First-principles data

formula  system  theory  mean F–Ge distance over 2 neighbors of the defect F atom in a 64-site cell with one k-point [Å]
Ge  F in an interstitial position (Fᵢ), at the measured lattice, charge +1, C2 symmetry  DFT-PBEsol  1.927